Formula; Symmetry; Method; E_form [eV per atom]
HfNbN2; R-3m; PET-OMAD-S (machine-learned potential); -1.57